Calculated properties

DFT (LDA) run on As3Cu8Sb (space group No. 38) (remark: doubtful: it includes the strain energy of another functional's geometry) finished: energy of formation = 0.03 eV/atom
PBE+D3(BJ) run on zinc indium selenide (ZnIn2Se4) (space group No. 39) finished: energy of formation = -0.56 eV/atom
PET-OMat-S (machine-learned potential) run on Ga3In2P5 (space group No. 119) finished: energy of formation = -0.32 eV/atom
DFT-r2SCAN run on AsGa2P (space group No. 156), P3m1-ordered, unlike-pair fraction 33% finished: energy of formation = -0.48 eV/atom